{"formula": "marcasite FeTe2", "sg": "Pnnm", "xc": "r²SCAN", "mean κ_lat at room temperature with no phonon–isotope scattering (r2SCAN phonon BTE) [W/m·K]": 19.80, "four-phonon contribution to the total scattering rate of heat-carrying phonons at room temperature (BTE, r2SCAN) [%]": 3, "proportion of κ_lat remaining with grain-boundary scattering in 50 nm grains at room temperature (r²SCAN meta-GGA) [%]": 41}
{"formula": "orthorhombic CZTS", "sg": "Pmn21, No. 31", "xc": "r²SCAN", "mean κ_lat at room temperature with no phonon–isotope scattering (r2SCAN phonon BTE) [W/m·K]": 8.94, "four-phonon contribution to the total scattering rate of heat-carrying phonons at room temperature (BTE, r2SCAN) [%]": 17}
{"formula": "orthorhombic Li2B2S5", "sg": "Cmcm, No. 63", "xc": "r²SCAN", "mean κ_lat at room temperature with no phonon–isotope scattering (r2SCAN phonon BTE) [W/m·K]": 2.30, "four-phonon contribution to the total scattering rate of heat-carrying phonons at room temperature (BTE, r2SCAN) [%]": 13}
{"formula": "K2GaAs2", "sg": "Pnma", "case": "temperature: 300", "xc": "r²SCAN+rVV10", "mean κ_lat at room temperature with no phonon–isotope scattering (r2SCAN phonon BTE) [W/m·K]": 0.61, "four-phonon contribution to the total scattering rate of heat-carrying phonons at room temperature (BTE, r2SCAN) [%]": 9, "phonon mean-free-path at a normalised accumulated thermal conductivity of 0.5 at room temperature (Peierls–Boltzmann equation, r²SCAN) [nm]": 11.6}
{"formula": "tetragonal Ra2IBrF2", "sg": "P4/nmm, No. 129", "xc": "r²SCAN", "mean κ_lat at room temperature with no phonon–isotope scattering (r2SCAN phonon BTE) [W/m·K]": 1.28, "four-phonon contribution to the total scattering rate of heat-carrying phonons at room temperature (BTE, r2SCAN) [%]": 16}
{"formula": "tetragonal silica", "sg": "I-42d, No. 122", "xc": "r²SCAN", "mean κ_lat at room temperature with no phonon–isotope scattering (r2SCAN phonon BTE) [W/m·K]": 11.01, "four-phonon contribution to the total scattering rate of heat-carrying phonons at room temperature (BTE, r2SCAN) [%]": 32}
{"formula": "rhombohedral Dy4MgO4Cl6", "sg": "R-3m, No. 166", "case": "temperature: 300", "xc": "r²SCAN+rVV10", "mean κ_lat at room temperature with no phonon–isotope scattering (r2SCAN phonon BTE) [W/m·K]": 10.08, "four-phonon contribution to the total scattering rate of heat-carrying phonons at room temperature (BTE, r2SCAN) [%]": 4, "phonon mean-free-path at a normalised accumulated thermal conductivity of 0.5 at room temperature (Peierls–Boltzmann equation, r²SCAN) [nm]": 36.3}
{"formula": "spinel ZnSc2S4", "xc": "r²SCAN", "mean κ_lat at room temperature with no phonon–isotope scattering (r2SCAN phonon BTE) [W/m·K]": 9.11, "four-phonon contribution to the total scattering rate of heat-carrying phonons at room temperature (BTE, r2SCAN) [%]": 6, "proportion of κ_lat remaining with grain-boundary scattering in 50 nm grains at room temperature (r²SCAN meta-GGA) [%]": 37}
{"formula": "LiSbO3", "sg": "Pnna", "xc": "r²SCAN", "mean κ_lat at room temperature with no phonon–isotope scattering (r2SCAN phonon BTE) [W/m·K]": 5.16, "four-phonon contribution to the total scattering rate of heat-carrying phonons at room temperature (BTE, r2SCAN) [%]": 14}
{"formula": "rhombohedral Th3P2N2", "sg": "R-3m, No. 166", "xc": "r²SCAN", "mean κ_lat at room temperature with no phonon–isotope scattering (r2SCAN phonon BTE) [W/m·K]": 12.26, "four-phonon contribution to the total scattering rate of heat-carrying phonons at room temperature (BTE, r2SCAN) [%]": 5}